rhombohedral Co3NiGeSi3 (R3) | PBEsol+SOC | DOS within ~0.2 eV of E_F: 0.396 states/eV per atom
monoclinic Al3InP2Sb2 (Cm) | DFT (PBEsol) | V/N: 25.6 Å³/atom
cubic Rb4H3I (Pm-3m) | DFT-LDA | v_t (polycrystal): 1.650 km s⁻¹ | Debye temperature from elastic constants: 168.3 K
tetragonal NiCu2 (I4/mmm) | EAM (force field) | V/N: 11.5 Å³/atom
orthorhombic Sc4Sb3Se (Pmm2) | r2SCAN meta-GGA | calculated energy band gap: 0.00 eV
rhombohedral HfSiCSn (R3m) | HSE06 hybrid DFT (remark: without LO-TO splitting) | top zone-centre optical mode: 869 1/cm
monoclinic Cs3At2IBr3Cl3 (Cm) | PET-MAD-S 1.6+D3(BJ) (machine-learned potential) | Voigt–Reuss–Hill shear modulus: 6.38 GPa | Hill-averaged Young's modulus: 16.09 GPa | isotropic Poisson ratio (VRH): 0.261 | longitudinal acoustic velocity (polycrystalline average): 2.056 km s⁻¹ | v_t (polycrystal): 1.169 km s⁻¹ | Debye temperature from elastic constants: 114.8 K
orthorhombic Cu2In4SbPTe4 (C222) | PET-MAD-S 1.6 (machine-learned potential) | compression modulus: 49 GPa